Simulation summary

- gaseous AsH2(NMe2): PBE0-D3(BJ) shortest As-H distance (centre to ligand) 1.521 Å, longest As-H distance (centre to ligand) 1.542 Å, As-N distance (centre to ligand) 1.851 Å, intrinsic atomic orbital charge on the central As 0.36 e, Bader charge on the central As 1.05 e